We ran r2SCAN on a-HfO₂ with a crystalline Mo₃AlC₄ overlayer, interfacial oxygen 7 nm⁻² (remark: a learned potential made the glass; this method failed its lab check) and found that its EWF is 4.274 eV.
When a-HfO₂ with a crystalline Ti₃NbC₄ overlayer, interfacial oxygen 2 nm⁻² is calculated with r2SCAN (remark: a learned potential made the glass; this method failed its lab check), the EWF is 3.677 eV.
We ran r2SCAN on Zr3Au on amorphous HfO2 (remark: a learned potential made the glass; this method failed a lab check: effective work function on HfO₂) and found that its EWF is 3.491 eV.
When a-Al₂O₃ with a crystalline W₃Nb overlayer, interfacial oxygen 7 nm⁻² is calculated with r2SCAN (remark: a learned potential made the glass; this method failed its lab check), the EWF is 4.653 eV.
We ran r2SCAN on a-HfSiO₄ with a crystalline Mo₃AlN₄ overlayer, interfacial oxygen 4.5 nm⁻² (remark: a learned potential made the glass; this method failed its lab check) and found that its EWF is 5.021 eV.
When a-ZrO₂ with a largely disordered Be₃Hf overlayer, interfacial oxygen 7 nm⁻² is calculated with r2SCAN (remark: a learned potential made the glass; this method failed its lab check), the EWF is 3.481 eV.
When a-ZrO₂ with a PtZn overlayer is calculated with r2SCAN (remark: a learned potential made the glass; this method failed a lab check: effective work function on HfO₂), the EWF is 4.380 eV.
When crystalline Al3Cr on amorphous HfO2 is calculated with r2SCAN (remark: a learned potential made the glass; this method failed its lab check), the EWF is 3.645 eV.
We ran r2SCAN on AlW on amorphous Al2O3 (remark: a learned potential made the glass; this method failed a lab check: effective work function on HfO₂) and found that its EWF is 3.725 eV.
We ran r2SCAN on a-ZrO₂ with a largely disordered Mg overlayer, interfacial oxygen 4.5 nm⁻² (remark: a learned potential made the glass; this method failed its lab check) and found that its EWF is 3.323 eV.
We ran r2SCAN on a-SiO₂ with a BeTa overlayer (remark: a learned potential made the glass) and found that its EWF is 4.009 eV and its separated-electrode WF is 4.076 eV.
When Y on amorphous ZrO2 is calculated with r2SCAN (remark: a learned potential made the glass; this method failed a lab check: effective work function on HfO₂), the EWF is 3.571 eV.
We ran r2SCAN on a-HfSiO₄ with a crystalline Ta₃MoC₄ overlayer, interfacial oxygen 7 nm⁻² (remark: a learned potential made the glass; this method failed its lab check) and found that its EWF is 4.354 eV.
When a-SiO₂ with a Sc₃Pt overlayer is calculated with r2SCAN (remark: a learned potential made the glass), the EWF is 3.255 eV, the separated-electrode WF is 3.037 eV and the W_sep (unrelaxed) is 3.001 J/m2.
We ran r2SCAN on largely disordered CuTi on amorphous HfO2 with 2 O/nm² between them (remark: a learned potential made the glass; this method failed its lab check) and found that its EWF is 3.846 eV.
When a-HfO₂ with a Hf₃Mg overlayer is calculated with r2SCAN (remark: a learned potential made the glass; this method failed a lab check: effective work function on HfO₂), the EWF is 3.389 eV.